Simulation summary

Formula	Symmetry	Method	Bulk modulus B [GPa]
MnO$_4$V	#74	r2SCAN+U	129